Computed values

Q: What does r2SCAN+U+rVV10 give for TlMnTiCl6 (space group Cc)?
A: The m$_e$* (DOS) is 4.3 m₀, the N$_C$ (300 K) is 2.3e+20 cm^-3, the energy distance to the next-lowest conduction band with the same spin orientation is 0.00 eV, the separation between E$_c$↑ and E$_c$↓ is 0.63 eV, the valence-band hole effective mass is 10 m₀ and the hole DOS effective mass is 7.7 m₀.

Task: estimate the DFT-r2SCAN result for K$_2$Hg$_3$V$_2$O$_8$(OH)$_2$ (space group #12).
Answer: ΔE$_{hull}$ 27 meV per atom, atomisation energy per atom 4.00 eV per atom, crystallographic density D$_x$ 5.43 g/cc and ΔE$_f$ with SOC -1.602 eV per atom

Q: What does r2SCAN+SOC give for NaAg2SbCl6 (space group R3)?
A: The valence-band spin splitting Δ$_v$ is 4 meV, the spin-splitting coefficient α$_{VB}$ is 0.06 eV Å and the conduction-electron spin splitting is 33 meV.

Task: estimate the r2SCAN+rVV10 result for Cs2CuCrSe4 (space group Fddd).
Answer: magnitude of C$_Q$(Cu) 13.9 MHz, highest nuclear quadrupole resonance frequency of copper 6.95 MHz, principal component of the electric field gradient at the chromium site 0.63 ×10²¹ V/m², quadrupole asymmetry parameter for chromium 0.29, magnitude of C$_Q$(Cr) 2.27 MHz and highest nuclear quadrupole resonance frequency of chromium 1.15 MHz

Task: estimate the r2SCAN+rVV10 result for AgIn$_2$SbTe$_2$ (space group #36).
Answer: mean Ag Bader volume 26.5 Å3, mean In Bader volume 26.6 Å3, mean Sb Bader volume 38.2 Å3 and mean Te Bader volume 43.6 Å3

Q: What does r2SCAN+U+rVV10 give for As1 Br8 Co2 Cs1 (space group R-3)?
A: The m$_e$* (DOS) is 14 m₀, the N$_C$ (300 K) is 1.3e+21 cm^-3, the energy distance to the next-lowest conduction band with the same spin orientation is 0.13 eV, the valence-band hole effective mass is 8.5 m₀, the hole DOS effective mass is 12 m₀ and the effective density of states for holes at T = 300 K is 1e+21 cm^-3.

Task: estimate the DFT-r2SCAN result for Ti2Pt2AlSb (space group I-42d).
Answer: mean Ti Bader volume 10.8 Å3, mean Pt Bader volume 30.0 Å3, mean Al Bader volume 7.7 Å3 and mean Sb Bader volume 23.6 Å3

Task: estimate the DFT-r2SCAN result for TiFe$_2$Zn (space group #123).
Answer: net spin moment 0.7 μB per atom

Task: estimate the DFT-r2SCAN result for BaGaTaO5 (space group C2/c).
Answer: ΔE$_{hull}$ 19 meV per atom, atomisation energy per atom 6.29 eV per atom, crystallographic density D$_x$ 6.72 g/cc and ΔE$_f$ with SOC -2.908 eV per atom

Q: What does DFT-r2SCAN give for AmB2O4Cl (space group P-1)?
A: The average volume per atom is 13 Å³ per atom.

Q: What does DFT-r2SCAN give for Rb2TmTe3O12 (space group R-3m)?
A: The net spin magnetic moment with spin-orbit coupling, excluding 4f moments is 1.00 μB per formula unit.

Q: What does DFT-r2SCAN give for Y5Cu3 (space group P4/mmm)?
A: The density of states at the Fermi level is 0.90 per eV per atom.